DFT results

When Nb2HfO5 (space group I-4m2) is calculated with r2SCAN, the mass density is 7.16 g/cm³, the signed distance to the hull of all other phases (positive above) is 75 meV atom⁻¹, the cohesive energy per atom is 7.15 eV atom⁻¹ and the DOS at the Fermi level is 0.16 per eV per atom.
When Sr6Ge (space group P21/c) is calculated with r2SCAN (remark: the magnetic order is undecided), the magnetic moment is 0.07 Bohr magnetons per atom.